Calculated properties

With PBE0-D3(BJ)//ωB97X-D3(BJ), we obtain for the gas-phase dissociative electron attachment e⁻ + WCp(CO)2 → WCp(CO)⁻ + CO (remark: not checked against measurements; a ground state's spin is unsure) a thermochemical threshold at 0 K of 1.57 eV. With B3LYP-D4/C-PCM with no outer waters, we obtain for aqueous [Co(C2H3O2)2(H2O)4] (octahedral, quartet, ligand bound by 2 carboxyl O; ligand, in any protonation state: acetate) a min. Co–O bond length (ligand carboxyl O) of 2.061 Å, a Co–O(ligand carboxyl) bond length (max.) of 2.082 Å, a shortest bond distance between cobalt and an aqua ligand of 2.135 Å and a maximum Co–O distance to coordinated water of 2.178 Å. With r2SCAN+rVV10, we obtain for polar orthorhombic ZrO2 whose cation sites are 6.25% Y and 3.12% Ce, with 1.56% of the O sites vacant to compensate (fully relaxed, single Zr29Y2CeO63 SQS) a mean Z* of Y of 4.02 e, a mean Z* of Zr of 5.36 e, a mean Z* of Ce of 5.30 e and a mean Z* of O of -2.68 e. With r2SCAN+rVV10, we obtain for wurtzite CdSe, 180° domain wall, (31-40) wall plane (kinked IDB*, kink spacing 3½ cells, migrating by kink motion, +3% biaxial strain perpendicular to the polar axis) (remark: this method missed its lab check) a wall-normal expansion of 11 pm.